Computed values

At the PBE0-D3(BJ)//ωB97X-D3(BJ) level, gaseous SiMe3(CF3) (name: trimethyl(trifluoromethyl)silane) (remark: not checked against measurements) shows a vertical ionization energy of 10.81 eV and a first adiabatic ionization energy of 9.54 eV.
At the r2SCAN-D4//ωB97X-D3(BJ) level, gaseous YCl3(OMe2) (name: trichloro(dimethyl ether)yttrium) (remark: not checked against measurements) shows a vertical ionization energy of 10.00 eV, a first adiabatic ionization energy of 9.59 eV, an AEA of 0.56 eV and an anion vertical detachment energy of 1.30 eV.
According to PBE0-D3(BJ)//ωB97X-D3(BJ), gaseous ScCl2 (name: scandium dichloride) (remark: not checked against measurements) has a vertical ionization energy of 7.65 eV, a first adiabatic ionization energy of 7.01 eV and an AEA of 1.50 eV.
According to B2GP-PLYP-D3(BJ)//ωB97X-D3(BJ), gaseous NiMe2 (name: dimethylnickel) (remark: not checked against measurements; a ground state's spin is unsure) has a vertical ionization energy of 8.71 eV.
According to B2GP-PLYP-D3(BJ)//ωB97X-D3(BJ), gaseous HfCp2Cl2 (name: dichlorobis(cyclopentadienyl)hafnium) (remark: not checked against measurements) has a vertical ionization energy of 8.55 eV, a first adiabatic ionization energy of 8.32 eV, a vertical EA of 0.05 eV, an AEA of 0.52 eV and an anion vertical detachment energy of 0.84 eV.
According to B2GP-PLYP-D3(BJ)//ωB97X-D3(BJ), gaseous GaCl2(SMe) (name: dichloro(methanethiolato)gallium) (remark: not checked against measurements) has a vertical ionization energy of 9.78 eV, a first adiabatic ionization energy of 9.36 eV, a vertical EA of 0.08 eV, an AEA of 1.45 eV and an anion vertical detachment energy of 2.64 eV.
According to B2GP-PLYP-D3(BJ)//ωB97X-D3(BJ), gaseous BH2(NMe2) (name: (dimethylamino)borane) has a vertical ionization energy of 9.63 eV.
At the CCSD(T)//ωB97X-D3(BJ) level, gaseous InF2 (name: indium difluoride) (remark: not checked against measurements) shows a vertical ionization energy of 10.07 eV, a first adiabatic ionization energy of 9.01 eV, a vertical EA of 2.82 eV, an AEA of 3.22 eV and an anion vertical detachment energy of 3.61 eV.
At the B2GP-PLYP-D3(BJ)//ωB97X-D3(BJ) level, gaseous GeMe3Cl (name: chlorotrimethylgermane) (remark: not checked against measurements) shows a vertical ionization energy of 10.22 eV and a first adiabatic ionization energy of 9.50 eV.
According to ωB97M-V//ωB97X-D3(BJ), gaseous MnMe(CO)3 (name: tricarbonyl(methyl)manganese) (remark: not checked against measurements; a ground state's spin is unsure) has a vertical ionization energy of 8.29 eV.
According to B2GP-PLYP-D3(BJ)//ωB97X-D3(BJ), gaseous SnCl4(OH2) (name: aquatetrachlorotin) (remark: not checked against measurements) has a vertical ionization energy of 11.37 eV, a first adiabatic ionization energy of 10.28 eV, a vertical EA of 1.19 eV, an EA_ad (anion is a loosely bound fragment complex) of 2.54 eV and a VDE of the anionic complex of weakly interacting fragments of 4.05 eV.
At the PBE0-D3(BJ)//ωB97X-D3(BJ) level, gaseous Cu(OAc)2 (name: bis(acetato)copper) (remark: not checked against measurements) shows a vertical ionization energy of 9.51 eV, a first adiabatic ionization energy of 8.98 eV and a vertical EA of 0.87 eV.
According to r2SCAN-D4//ωB97X-D3(BJ), gaseous MoCl2I (name: dichloroiodomolybdenum) (remark: not checked against measurements) has a vertical ionization energy of 8.53 eV, a first adiabatic ionization energy of 8.48 eV and an AEA of 2.48 eV.
At the B2GP-PLYP-D3(BJ)//ωB97X-D3(BJ) level, gaseous BiH3 (name: bismuth trihydride) (remark: not checked against measurements) shows a vertical ionization energy of 9.81 eV and a first adiabatic ionization energy (cation relaxes to a rearranged structure) of 8.20 eV.
According to B2GP-PLYP-D3(BJ)//ωB97X-D3(BJ), gaseous VO2F (name: fluorodioxovanadium) (remark: not checked against measurements; the double hybrid and the other functionals disagree; spin-contaminated) has a vertical ionization energy of 12.92 eV and a first adiabatic ionization energy of 12.49 eV.
At the ωB97M-V//ωB97X-D3(BJ) level, gaseous WHCl (name: chlorohydridotungsten) (remark: not checked against measurements) shows a vertical ionization energy of 8.37 eV, a first adiabatic ionization energy of 8.17 eV, a vertical EA of 0.92 eV, an AEA of 1.36 eV and an anion vertical detachment energy of 1.94 eV.
At the r2SCAN-D4//ωB97X-D3(BJ) level, gaseous Mo(NtBu)2(NMe2) (name: bis(tert-butylimido)(dimethylamido)molybdenum) (remark: not checked against measurements) shows a vertical ionization energy of 6.67 eV, a first adiabatic ionization energy of 6.22 eV, a vertical EA of 0.72 eV, an AEA of 0.97 eV and an anion vertical detachment energy of 0.93 eV.
At the ωB97M-V//ωB97X-D3(BJ) level, gaseous Ta(NtBu)F (name: (tert-butylimido)fluorotantalum) (remark: not checked against measurements; spin-contaminated) shows a vertical ionization energy of 7.34 eV, a first adiabatic ionization energy of 7.19 eV, a vertical EA of 1.01 eV, an AEA of 1.35 eV and an anion vertical detachment energy of 1.79 eV.
At the ωB97M-V//ωB97X-D3(BJ) level, gaseous In(SH)2 (name: bis(sulfanyl)indium) (remark: not checked against measurements) shows a vertical ionization energy of 8.06 eV, a first adiabatic ionization energy of 7.14 eV, a vertical EA of 2.09 eV, an AEA of 2.63 eV and an anion vertical detachment energy of 2.98 eV.
At the B2GP-PLYP-D3(BJ)//ωB97X-D3(BJ) level, gaseous MoCl3(OiPr) (name: trichloro(isopropoxo)molybdenum) (remark: not checked against measurements) shows a vertical ionization energy of 7.91 eV, a first adiabatic ionization energy of 7.61 eV, a vertical EA of 1.23 eV, an AEA of 2.21 eV and an anion vertical detachment energy of 3.04 eV.